Pb₃SSeTe (1 0 0) (C2/m, No. 12), 6.5 Å thick
functional: optB86b-vdW
work function φ: 4.47 eV

MgLa₂SnO₆ (R-3, No. 148)
functional: HSE12
computed direct band gap: 6.670 eV

BaMgBiF (P4/nmm, No. 129), S substituting for F (S_F), site fraction 1/8
functional: r²SCAN
energy of substitution: 4.27 eV

Sr₂PtNiO₆ (R-3, No. 148), Pd substituting for Ni (Pd_Ni), site fraction 1/4
functional: HSE06
energy of substitution: 0.70 eV

Ti₃C₂Si MAX phase, Zn substituting for Ti (Zn_Ti) (6-fold site), site fraction 1/24
functional: r2SCAN+D3(BJ)-ATM
density of electronic states g(E) within roughly 0.4 eV on either side of the Fermi level: 0.280 states/eV per atom

TiV₅ (1 0 0) (Cmmm, No. 65), 4.3 Å thick
functional: HSE03
remark: doubtful: it includes the strain energy of another functional's geometry
γ_surf: 2.29 J m⁻²

LaCuCdAs₂ (P3m1, No. 156), neutral As monovacancy (V_As) (4-fold site), 45-atom host supercell
functional: r²SCAN
average displacement of first-nearest-neighbor atoms away from the defect site: 0.053 Å
maximum host-atom displacement: 1.222 Å

FeB₄ (P6₃/mmc, No. 194)
functional: BEEF-vdW
density of electronic states g(E) within roughly 0.2 eV on either side of the Fermi level: 0.317 states/eV per atom
spin polarization near E_F: 4.91 %
maximum local spin moment: 0.744 Bohr magnetons

IrCo₇ (R-3m, No. 166)
functional: PBEsol
S-wave velocity of the polycrystalline material: 3.302 km/s
Debye temperature from elastic wave velocities: 491.1 K

YNi₅B₂ (Immm, No. 71), Zr substituting for Y (Zr_Y), site fraction 1/4
functional: PBEsol
density of electronic states g(E) within roughly 0.4 eV on either side of the Fermi level: 0.536 states/eV per atom

Ti₄C₂SnPb (P2/m, No. 10)
functional: BEEF-vdW
mean atomic volume: 15.7 Å3/atom

Hf2Ti3CN4 (I4mm), (110) surface, 8.7 Å film
functional: rMS-RPBEl
density of electronic states g(E) within roughly 0.2 eV on either side of the Fermi level: 0.339 states/eV per atom

CaLa₃In₁₂ (P4/mmm, No. 123), neutral La monovacancy (V_La) (site 1 of 2), relative to the pure elements, supercell of 32 atoms
functional: r²SCAN
formation enthalpy: 3.11 eV

TiSiNbGe3 (C2), neutral Si-on-Nb antisite, 36-atom cell, from the pure elements
functional: r²SCAN
formation enthalpy: 4.42 eV

Hf3TaAl2C2 (P3m1), Sc substituting for Hf (site 2 of 3), 1 in 12
functional: PET-MAD-S 1.6 (machine-learned potential)
energy of substitution: 0.40 eV

In₂GaPSb₂ (1 0 0) (I-4m2, No. 119), 8.7 Å thick
functional: r²SCAN
⟨d_NN⟩: 2.605 Å
film thickness (nucleus to nucleus): 7.255 Å
shortest interatomic distance: 2.520 Å

ordered Ga₀.₇₅Al₀.₂₅Se₀.₅S₀.₅ (P3m1, No. 156), neutral Ga antisite on the Al site (Ga_Al), 32-atom host supercell
functional: r2SCAN+D3(BJ)
average displacement of first-nearest-neighbor atoms away from the defect site: 0.017 Å
maximum host-atom displacement: 0.096 Å

PdCuSn₂ (P-3m1, No. 164), neutral Sn antisite on the Cu site (Sn_Cu), relative to the pure elements, supercell of 36 atoms
functional: r²SCAN
formation enthalpy: 1.16 eV

BaCu₂In (10-10) (P6₃/mmc, No. 194), 7.8 Å thick
functional: r²SCAN
⟨d_NN⟩: 2.674 Å
film thickness (nucleus to nucleus): 6.768 Å
shortest interatomic distance: 2.498 Å

Ga4P3Sb (Amm2), Bi substituting for Sb, 1 in 4
functional: BEEF-vdW
energy of substitution: 0.73 eV

SrO₃ (1 0 0) (Aea2, No. 41), 17.6 Å thick
functional: r2SCAN+D3(BJ)
computed direct band gap: 2.844 eV

GeSiO4 (Cmmm), (010) surface, 12.3 Å film
functional: PBEsol
γ_surf: 1.12 J m⁻²

Bi₃Se₄ (R-3m, No. 166), Br substituting for Se (Br_Se) (6-fold site), site fraction 1/16
functional: r2SCAN+D3(BJ)
a-axis length: 4.360 Å
unit-cell edge length c: 37.55 Å
mean distance between the dopant and its 6 nearest neighbours: 3.180 Å
atomic volume change ΔΩ/Ω_0: 1.002 %

WAlO₄ (C2/m, No. 12)
functional: OFR2
computed largest E_g near the Fermi energy: 1.225 eV
computed ε(lowest unoccupied) − ε(highest occupied): 1.225 eV

Mg₃BN₃ (1 1 0) (P4/mmm, No. 123), 6.5 Å thick
functional: r²SCAN
electron affinity χ: 2.95 eV

PtBi2 (Pnnm), (001) surface, 10.4 Å film
functional: r²SCAN
⟨d_NN⟩: 2.702 Å
film thickness (nucleus to nucleus): 8.409 Å
shortest interatomic distance: 2.643 Å

Mg₂Y₆C (0 0 1) (C2/m, No. 12), 11.4 Å thick
functional: PBEsol
γ_surf: 1.01 J m⁻²

ordered AlP₀.₁₂₅As₀.₃₇₅Sb₀.₅ (Pm, No. 6), Sn substituting for Al (Sn_Al) (site 7 of 8), site fraction 1/16
functional: PBEsol
energy of substitution: 1.09 eV

SnPt₂O₆, nanosheet
functional: HSE06
VBM depth below vacuum: 8.18 eV

CaPd₂In₇ (1 0 0) (I4/mmm, No. 139), 6.9 Å thick
functional: PBEsol
computed electronic band gap: 0.00 eV

PtPd₃In₄ (R3, No. 146), Cu substituting for Pd (Cu_Pd), site fraction 1/12
functional: r²SCAN
a-axis length: 7.403 Å
unit-cell edge length c: 9.022 Å
mean distance between the dopant and its 13 nearest neighbours: 2.979 Å
atomic volume change ΔΩ/Ω_0: -0.229 %

Ba₂Sr₃InGa₅ (P-6m2, No. 187)
functional: LDA
density of electronic states g(E) within roughly 0.4 eV on either side of the Fermi level: 0.571 states/eV per atom